A Co substitutional on Si (next to 1 Ge, 2 Si and 1 Sn) in Si4Ge3Sn [Cmm2] (sublattice concentration 1/16) was studied in PBEsol (remark: doubtful), where its net spin moment of the cell equals 0.382 μB and its largest spin moment on one atom equals 0.097 μB.
A neutral Mo vacancy (5-fold site) in Ta3WMo2N4 [P4mm] (40-atom cell) was studied in PBEsol, where its density of states within about 0.4 eV of the Fermi level equals 0.385 states/eV per atom.
the InAlSe2(001) surface [C2/c] (22.1 Å thick layer) was studied in LAK, where its ionization potential equals 4.92 eV.
Within PBEsol, V2MoWO10 [P-4] is found to have a net magnetic moment of 0.09 μB per atom.